First-principles data

* VWPd in #129: GAM (remark: doubtful: the cell and its end members may not have kept one structure) ΔH_mix relative to V2Pd (P4/nmm) and W2Pd (P4/nmm) 50.77 meV per atom